Formula; Case; Method; Remark; Result
amorphous ternary oxide containing gallium and zinc in a mole ratio of 1 to 5; "Zn atom (bonded to 3 O and 1 H; to 4 O without the defect; 1.71 Å from the defect) at an O vacancy holding two H (charge 0; as two H on metals; the missing O was bonded to 4 Zn; nearest metals Zn at 2.0 Å, Zn at 2.1 Å, Zn at 2.4 Å, Zn at 2.8 Å and Zn at 2.9 Å)"; r²SCAN; "not checked against measurements; a learned potential made the glass; includes a lasting rearrangement of the glass; with the core hole its sign may differ"; "Zn 1s binding energy shift without final-state effects, relative to the Zn average in the defect-free film 0.56 eV; initial-state ΔBE(Zn 1s) vs. the same atom without the defect 0.84 eV"
the transition state of the gas-phase protolysis Ti(N(CH3)2)2Cl2 + N2H4 → Ti(N(CH3)2)2(NH2NH)Cl + HCl; singlet path, step 1 of 2; ωB97X-D3(BJ); -; "d(Ti–Cl) for the bond broken by the reaction 3.57 Å; Mayer bond order of the Ti–Cl bond broken in the reaction 0.11; d(H–N) for the bond broken by the reaction 1.04 Å; Mayer bond order of the H–N bond broken in the reaction 0.84; r(Ti–N) for the bond made in the reaction 2.11 Å; Mayer bond order of the Ti–N bond formed in the reaction 0.97"
bare monoclinic HfO2(001); "surface O atom (bonded to 2 Hf, and to Si of the adsorbate; 0.1 Å above the adsorbate-free surface's top heavy atom) beside reacted SiHMe3 (split into C3H9Si (on Hf and O) and H (on Hf)), coverage 0.95 per nm²"; PBEsol ΔSCF on r²SCAN+rVV10 geometries; "its lab check passed, but had no case like this; the surface is metastable, as it has a lower form; other products may be lower"; "BE(O 1s) relative to E_vac of the surface prior to adsorption (single-line experimental calibration) 537.02 eV; O 1s CLS relative to the substrate component 0.84 eV"
low-cristobalite SiO2 (101) facet terminated by single silanols at 4.9/nm²; "C atom (in C5H5O3Ru; bonded to H, O and 2 C; one of 2 alike) of the adsorbed product of the step O-Ru(C5H5)* + O3 → O-Ru(C5H5O3)* (earlier: RuCp2 binds at O-H and loses Cp as CpH), adsorbed at a surface density of 0.61 × 10¹⁴ per cm²"; HSE06 ΔSCF on r²SCAN+rVV10 geometries; "not checked against measurements; the product may have lower forms"; core-level C 1s binding-energy shift (relative to C bonded to H, 2 C and Ru in gaseous RuCp2) 2.04 eV
amorphous H12Si108 (a-Si:H, 10 at.% H); one Xe atom, at one cell's bottleneck, in a ring of 12 Si atoms, centred 2.44 Å from the nearest atom of the undisturbed glass, closest contact Xe to Si 2.78 Å; transition-state theory on r²SCAN+rVV10; "not checked against measurements; a learned potential made the glass; one of the path's saddles is unconfirmed, so the barrier may be too low; a lower path may be missing; uncertain by an order of magnitude or more; a real film may be far more permeable"; "log10 of that cell's dilute-gas permeability in mol/(m s Pa) at 25 °C -123.0; log10 of that cell's dilute-gas permeability in mol/(m s Pa) at 200 °C -82.9; log10 of that cell's dilute-gas permeability in mol/(m s Pa) at 400 °C -62.6"
gas-phase silylation reaction BBr3 + SiH2Cl2 → BBr2SiHCl2 + HBr; -; r²SCAN-D4//ωB97X-D3(BJ); not checked against measurements; enthalpy barrier at 298 K with respect to the free reactants on the singlet potential energy surface 129.5 kJ/mol
germanium; Pd on a lattice site (Pd(Ge)), net spin moment: 1 μB for charge -1, 0 μB for charge -2; r²SCAN; "the spin is unsure; one charge would lose its carrier to a band"; "configuration-coordinate difference ΔQ between the q = -1 and q = -2 equilibrium geometries 1.98 amu^½ Å; max. atomic displacement, -1/-2 0.07 Å"
surface step MoOF4* + H* → MoOF3* + HF* on an Mo(110) slab carrying 10.7 preadsorbed H atoms per nm²; 1.12 nm² of surface per periodic cell; harmonic transition-state theory on optB88-vdW//rev-vdW-DF2; "the same calculation in rev-vdW-DF2 missed its lab check on clean surfaces' barriers; the barrier may be too high, as the path starts above the reactants' lowest state; the barrier may be too low, as DFT didn't follow the whole path; may be too fast, as any rise to the separated fragments isn't counted"; "log10 k_fwd (s⁻¹ per site, unit coverages) at 200 °C -4.3; log10 k_fwd (s⁻¹ per site, unit coverages) at 300 °C -1.2; log10 k_fwd (s⁻¹ per site, unit coverages) at 400 °C 1.0"